| crystal | symmetry | system | method | theoretical electronic band gap [eV] |
|---|---|---|---|---|
| SrZn2Sn2 | P21/m | (100) surface, 18.7 Å film | HSEsol | 0.0 |